N2O adsorbed on Ir(111) precovered with 1.9 (EtCp) per nm², 1.61 nm² cell by RPBE//rev-vdW-DF2 (remark: the same calculation in rev-vdW-DF2 missed its lab check on clean surfaces) -> surface binding energy of the adsorbate, Eb (negative if bound) 0.18 eV
monoclinic ZrO₂ (P2₁/c), carbon-on-oxygen substitution adjacent to an yttrium-on-zirconium substitution, charge -1, on the O site with 4 Zr at 2.15 to 2.27 Å, atom: O with 2 Zr at 2.01 to 2.11 Å and 1 Y at 2.22 Å, 2.2 Å from the defect by HSE06 ΔSCF on r2SCAN geometries (remark: such values missed their lab check) -> O 1s core-level shift relative to the same site in the perfect crystal -0.60 eV, O 1s core-level binding energy shift relative to the average over O sites in the perfect crystal -0.85 eV
reaction AlI₂* + NiCl₂* → AlClI₂* + NiCl* on the Al-terminated NiAl(100) surface by r2SCAN+rVV10//rev-vdW-DF2 (remark: this method puts whole depositions too far uphill; an adsorbate has partly split) -> energy of reaction with all species adsorbed separately -0.05 eV
α-cristobalite SiO₂ (101) with silanol number αOH = 4.9 nm⁻² (single silanols), C atom (in a molecule with no bond to the surface; bonded to 3 H and N; one of 4 alike) of intact adsorbed SiMe2(NMe2)2, surface coverage 0.61 nm⁻² by r2SCAN ΔSCF on r2SCAN+rVV10 geometries (remark: not checked against measurements) -> C 1s core-level shift with respect to C bound to 3 H and N in gaseous bis(dimethylamino)dimethylsilane 0.08 eV
an O vacancy with added H and F near the interface of orthorhombic Hf0.5Zr0.5O2(100) on amorphous SiO2, 0.7 Å into the orthorhombic Hf0.5Zr0.5O2 from interface 1 by HSE06 hybrid DFT (remark: one site in one model) -> total spin magnetic moment (q = +1) 1 μ_B, highest Hirshfeld atomic spin density, on Zr, q = +1 0.61 μ_B
rock-salt MgO, nitrogen-on-oxygen substitution adjacent to a nitrogen-on-oxygen substitution, charge -1, spin 1/2, about D2h symmetry, nucleus: O with 6 Mg at 2.08 to 2.14 Å, 3.02 Å from the atom with the most spin, mean of 8 alike by PBEsol on HSE06 geometries -> isotropic part of the ¹⁷O hyperfine tensor -0.41 MHz, anisotropic part b of the ¹⁷O hyperfine interaction (A∥ = a_iso + 2b) -1.04 MHz, CQ(¹⁷O) 0.19 MHz, atomic spin population (Voronoi partitioning) 0.005 electrons
HfZrO₄ (Pc), fluorine-on-oxygen substitution adjacent to a titanium-on-hafnium substitution, polar orthorhombic phase, Hf and Zr in alternate (001) planes, charge +1, on the O site with 2 Hf at 2.04 to 2.13 Å and 1 Zr at 2.17 Å, atom: Hf with 6 O at 2.09 to 2.21 Å and 1 F at 2.11 Å, 2.1 Å from the defect by r2SCAN meta-GGA -> ground-state partial charge on hafnium from Bader analysis 2.67 e, defect-induced change in the Bader charge on hafnium 0.01 e
initially pristine α-Al₂O₃(11̄02) with HBr adsorbed at 6.6 nm⁻², cell area 1.22 nm² by rev-vdW-DF2//r2SCAN+rVV10 (remark: a rebuilt layer, which a real surface needn't reach) -> modification-induced vacuum level shift, measured against the potential deep inside the slab 1.68 eV